| Crystal | System | Theory | Result |
|---|---|---|---|
| In(C5H7NO4)(H2O)3⁺ (aq) | distorted octahedral, singlet, ligand bound by 1 amine N and 2 carboxyl O; ligand, in any protonation state: L-glutamate | B3LYP-D4/C-PCM with no outer waters | d_min(In–O_carboxyl) 2.133 Å; maximum In–O(carboxyl) bond distance 2.167 Å; In–N(amine) distance 2.239 Å; shortest In–O(aqua) bond length 2.214 Å; longest In–water bond distance 2.249 Å |
| [In(C6H5O7)(OH)(H2O)2]⁻(aq) | distorted octahedral, singlet, ligand bound by 1 alcohol OH and 2 carboxyl O, protonated at coordinated alcohol O; ligand, in any protonation state: citrate | B3LYP-D4/C-PCM with no outer waters | d_min(In–O_carboxyl) 2.174 Å; maximum In–O(carboxyl) bond distance 2.185 Å; bond length from In to the ligand's alcohol OH 2.218 Å; In–OH bond length 2.048 Å; shortest In–O(aqua) bond length 2.270 Å; longest In–water bond distance 2.294 Å |
| In(C4H5NO4)(H2O)3⁺ (aq) | octahedral, singlet, ligand bound by 1 amine N and 2 carboxyl O; ligand, in any protonation state: L-aspartate | B3LYP-D4/C-PCM with no outer waters | d_min(In–O_carboxyl) 2.149 Å; maximum In–O(carboxyl) bond distance 2.176 Å; In–N(amine) distance 2.236 Å; shortest In–O(aqua) bond length 2.214 Å; longest In–water bond distance 2.233 Å |